Simulation summary

Formula & Space group & Case & Theory & Remark & Result \\
\hline
ScBiSb$_{2}$Se$_{2}$Te$_{4}$ & Pm, no. 6 & +1.5% (010) biaxial strain, out-of-plane dimension fixed & PET-MAD-S 1.6+D3(BJ) (machine-learned potential) & without LO-TO splitting & highest optical phonon frequency at Γ 225 cm-1 \\
CaYGaSi & Amm2 & - & optB86b-vdW & - & N(E) within ~0.2 eV of E$_{F}$ 0.658 states/eV per atom \\
In$_{4}$AlP$_{4}$Sb & Imm2, no. 44 & uniaxially strained by +1.5% along [010] & HSE06 & - & cell volume per atom 26.3 Å3/atom \\
WIr & P4/mmm & - & PET-OMAD-S (machine-learned potential) & - & elastic stiffness constant C$_{44}$ 214.1 GPa; Poisson's ratio (Hill) 0.270; longitudinal acoustic velocity (polycrystalline average) 5.213 km/s; S-wave velocity of the polycrystalline material 2.926 km/s; Debye temperature Θ$_{D}$ from the average sound velocity 395.4 K \\
δ-YH2 & Fm-3m & - & AM05 & - & N(E) within ~0.4 eV of E$_{F}$ 0.230 states/eV per atom \\
InSbSSe$_{2}$ & P3m1, no. 156 & +1.5% [11$\bar{2}$0]/[1$\bar{1}$00] shear strain & DD-RSH-CAM & - & calculated band gap 0.77 eV \\
Ba$_{3}$Sc$_{4}$O$_{9}$ & R$\bar{3}$, no. 148 & +4.5% (11$\bar{2}$0) biaxial strain, out-of-plane dimension fixed & PBEsol & - & lowest zone-center optical phonon frequency (negative if imaginary) -31.24 cm-1; mean electronic dielectric constant ε$_{∞}$ 4.688; n$_{avg}$ (long-wavelength limit, mean over directions) 2.165 \\
Zr$_{6}$Sn$_{2}$O & Fm$\bar{3}$m, no. 225 & - & HSE06 & - & cell volume per atom 19.9 Å3/atom \\
HfTa$_{2}$W$_{3}$C$_{6}$ & P4mm, no. 99 & using the HfTa$_{2}$Nb$_{3}$C$_{6}$ cell parameters & LDA & - & N(E) within ~0.4 eV of E$_{F}$ 0.424 states/eV per atom \\
TiNiPt$_{5}$ & P4/mmm, no. 123 & - & PET-OMat-S (machine-learned potential) & - & formation energy per atom -0.32 eV atom⁻¹ \\
Cs3InCl6 & R-3 & - & PBEsol & - & formation energy per atom -1.73 eV atom⁻¹ \\
MoRu$_{2}$Si & P4/mmm, no. 123 & - & r2SCAN & - & N(E) within ~0.2 eV of E$_{F}$ 0.539 states/eV per atom; Fermi velocity averaged over the Fermi surface 5.544 10⁵ m/s; Drude ħω_p (rms average over x, y and z) 6.298 eV; ω$_{p}$ (basal plane) 7.107 eV; bare c-axis plasma frequency ω$_{p}$,c 4.239 eV; product of resistivity and electron mean free path, averaged over directions 8.401 10⁻¹⁶ Ω m² \\